{"compound": "(010) monoclinic InGa4AsSb4 surface", "space_group": "Cm", "system": "6.5 Å film", "method": "HISS", "ionization energy [eV]": 5.23}
{"compound": "MgS2", "space_group": "Pa-3", "system": "(001) surface, 12.1 Å film", "method": "PBEsol+D3", "ionization energy [eV]": 5.52}
{"compound": "(110) tetragonal VGeO4 surface", "space_group": "I4_1md", "system": "6.6 Å film", "method": "DFT-r2SCAN", "ionization energy [eV]": 6.17}
{"compound": "(11-20) rhombohedral magnesium titanium nitride MgTiN2 surface", "space_group": "R-3m", "system": "7.5 Å film", "method": "DFT (LDA)", "ionization energy [eV]": 4.44}
{"compound": "(110) monoclinic barium tin niobium oxide BaSnNb2O8 surface", "space_group": "C2/m", "system": "10.0 Å film", "method": "HISS+SOC", "ionization energy [eV]": 8.33}
{"compound": "(010) orthorhombic strontium chromium manganese fluoride SrCrMn2F8 surface", "space_group": "Cmmm", "system": "11.1 Å film", "method": "HISS", "remark": "not the ground state", "ionization energy [eV]": 6.42}
{"compound": "(100) tetragonal KNaMoO2F4 surface", "space_group": "P4/nmm", "system": "9.0 Å film", "method": "DFT-PBEsol", "ionization energy [eV]": 6.76}
{"compound": "(100) tetragonal strontium lead selenide Sr4PbSe5 surface", "space_group": "I4/m", "system": "14.7 Å film", "method": "PBEsol+D3", "ionization energy [eV]": 4.12}
{"compound": "BaCF", "space_group": "C2/m", "system": "(010) surface, 4.3 Å film", "method": "DFT-r2SCAN", "ionization energy [eV]": 4.47}
{"compound": "(10-10) rhombohedral NaAcPo2 surface", "space_group": "R-3m", "system": "8.3 Å film", "method": "DFT-HSE06", "ionization energy [eV]": 4.68}
{"compound": "(110) thortveitite-type dicalcium diarsenate surface", "system": "11.1 Å film", "method": "DFT-HSE06", "remark": "doubtful: the cells may differ in a second way, such as a distortion that only some of them made, so their differences needn't come from the stated change", "ionization energy [eV]": 7.77}
{"compound": "ZrSHBr", "system": "neutral Zr vacancy in a sheet, 48-atom cell", "method": "DFT-HSE06", "remark": "doubtful", "ionization energy [eV]": 5.39}